First-principles data

Ni₂PtW (#119) by WC -> density of states within about 0.2 eV of the Fermi level 0.669 states/eV per atom, mean Fermi velocity 3.117 10⁵ m/s
ZnCoZr (#63), uniaxially strained by -1.6% along [001] by LDA -> density of states within about 0.2 eV of the Fermi level 0.591 states/eV per atom, energy relative to the unstrained cell 1.856 meV/atom, uniaxial stress, positive in tension -2.563 GPa
Ga₄P₃Bi (#160) by HSE06 -> density of states within about 0.2 eV of the Fermi level 0.060 states/eV per atom
PdNi2Ga (P4/mmm) by HSE03 (remark: doubtful: it relaxed to a cell whose proportions differ from the given one's by over 8%) -> density of states within about 0.2 eV of the Fermi level 0.269 states/eV per atom, spin polarisation near the Fermi level 0.24 %, largest spin moment on one atom 0.768 μB
AgAuCaGe₂ (#119) by HISS+SOC -> density of states within about 0.2 eV of the Fermi level 0.252 states/eV per atom
InPt₃C (#221) by vdW-DF3-opt2 -> density of states within about 0.2 eV of the Fermi level 0.478 states/eV per atom
YAl2Si2 (C2/m) by vdW-DF3-opt2 -> density of states within about 0.2 eV of the Fermi level 0.579 states/eV per atom
L12 Rh₃Nb, +3% (110) biaxial strain by r2SCAN -> density of states within about 0.2 eV of the Fermi level 0.578 states/eV per atom, mean Fermi velocity 5.114 10⁵ m/s, energy relative to the unstrained cell 43.08 meV/atom, mean in-plane stress, positive in tension 15.07 GPa
RuRh (#221) by TPSS -> density of states within about 0.2 eV of the Fermi level 1.718 states/eV per atom, mean Fermi velocity 3.449 10⁵ m/s, spin polarisation near the Fermi level -27.47 %, largest spin moment on one atom 0.565 μB
ZnPtZr (#63) by vdW-DF2 -> density of states within about 0.2 eV of the Fermi level 0.558 states/eV per atom
InAl3N3As (Pm) by TASK -> density of states within about 0.2 eV of the Fermi level 0.022 states/eV per atom
SnInAg₂Sb₂ (#160), uniaxially strained by -2.25% along [0001] by BEEF-vdW -> density of states within about 0.2 eV of the Fermi level 0.428 states/eV per atom, energy relative to the unstrained cell 0.610 meV/atom, uniaxial stress, positive in tension -0.475 GPa
TaCo2B2 (I4/mmm), -2.25% biaxial strain in the (110) plane by r2SCAN -> density of states within about 0.2 eV of the Fermi level 0.455 states/eV per atom, energy relative to the unstrained cell 22.48 meV/atom, mean in-plane stress, positive in tension -17.58 GPa
Sr₆AsN (#12) by PBEsol -> density of states within about 0.2 eV of the Fermi level 0.824 states/eV per atom, shear modulus (Hill average) 11.29 GPa, Young's modulus (Hill average) 28.41 GPa, Poisson's ratio (Hill average) 0.258, longitudinal speed of sound in a polycrystal 3.213 km/s, transverse speed of sound in a polycrystal 1.835 km/s
AgNi₃Ru₂ (#123), using the Fe₂Ni₃Ag cell parameters by WC -> density of states within about 0.2 eV of the Fermi level 1.226 states/eV per atom
HfTiRu2 (Fm-3m), -1.2% biaxial strain in the (001) plane by mBEEF -> density of states within about 0.2 eV of the Fermi level 0.203 states/eV per atom, mean Fermi velocity 5.310 10⁵ m/s, energy relative to the unstrained cell 7.572 meV/atom, mean in-plane stress, positive in tension -5.829 GPa
IrMn (#51) by vdW-DF3-opt1 (remark: not the ground state; doubtful) -> density of states within about 0.2 eV of the Fermi level 0.864 states/eV per atom, mean Fermi velocity 3.895 10⁵ m/s
GaInTe (#156), uniaxially strained by -1% along [0001] by HSE06 -> density of states within about 0.2 eV of the Fermi level 0.215 states/eV per atom, mean Fermi velocity 6.992 10⁵ m/s, energy relative to the unstrained cell -0.099 meV/atom, uniaxial stress, positive in tension 0.042 GPa
Lu2NiZnSi2 (Pmm2) by r2SCAN -> density of states within about 0.2 eV of the Fermi level 0.512 states/eV per atom, Drude plasma energy (mean over directions) 4.830 eV, resistivity times mean free path, ρλ (mean over directions) 12.28 10⁻¹⁶ Ω m²
MgSc2Au (P4/mmm) by LDA -> density of states within about 0.2 eV of the Fermi level 0.904 states/eV per atom, mean Fermi velocity 2.851 10⁵ m/s
AuZrCl₆ (#2) by rVV10 -> density of states within about 0.2 eV of the Fermi level 0.588 states/eV per atom, shear modulus (Hill average) 11.72 GPa, Young's modulus (Hill average) 30.55 GPa, Poisson's ratio (Hill average) 0.303
PdV₅ (#65) by PBEsol -> density of states within about 0.2 eV of the Fermi level 0.899 states/eV per atom, shear modulus (Hill average) 79.84 GPa, Young's modulus (Hill average) 212.2 GPa, Poisson's ratio (Hill average) 0.329, longitudinal speed of sound in a polycrystal 6.419 km/s, transverse speed of sound in a polycrystal 3.241 km/s
Re₃Ti₅ (#123) by r2SCAN-L -> density of states within about 0.2 eV of the Fermi level 1.235 states/eV per atom
MnHf₃P₄ (#156) by r2SCAN+rVV10 -> density of states within about 0.2 eV of the Fermi level 0.348 states/eV per atom
YMn2Ga2C (P4/mmm), -1% uniaxial strain along [100] by HISS -> density of states within about 0.2 eV of the Fermi level 0.295 states/eV per atom, spin polarisation near the Fermi level -9.68 %, largest spin moment on one atom 3.511 μB, energy relative to the unstrained cell 0.987 meV/atom, uniaxial stress, positive in tension -1.992 GPa
ZrAl (#129) by PBEsol -> density of states within about 0.2 eV of the Fermi level 0.835 states/eV per atom, mean Fermi velocity 3.722 10⁵ m/s, Drude plasma energy (mean over directions) 5.176 eV, Drude plasma energy (in the basal plane) 5.838 eV, Drude plasma energy (along c) 3.494 eV, resistivity times mean free path, ρλ (mean over directions) 9.535 10⁻¹⁶ Ω m²
Ca2LaCu (P4mm) by mBEEF -> density of states within about 0.2 eV of the Fermi level 1.155 states/eV per atom, mean Fermi velocity 2.343 10⁵ m/s
Ru₂Zr₂Ca (#139) by HSE06 -> density of states within about 0.2 eV of the Fermi level 0.462 states/eV per atom
ZnLaSi (#187), +1% (0001) biaxial strain by r2SCAN -> density of states within about 0.2 eV of the Fermi level 0.655 states/eV per atom, mean Fermi velocity 3.467 10⁵ m/s, energy relative to the unstrained cell 2.627 meV/atom, mean in-plane stress, positive in tension 1.848 GPa
ordered Sn₀.₅Ge₀.₅As (#122), using the ZnGeAs₂ cell parameters by HISS -> density of states within about 0.2 eV of the Fermi level 0.669 states/eV per atom
TaNi6Sn (P4/mmm) by LDA (VWN) -> density of states within about 0.2 eV of the Fermi level 0.584 states/eV per atom
Sn₂InAg (#123), [100]–[001] shear strain: +4.5% by HISS -> density of states within about 0.2 eV of the Fermi level 0.330 states/eV per atom, mean Fermi velocity 10.62 10⁵ m/s, shear stress 0.454 GPa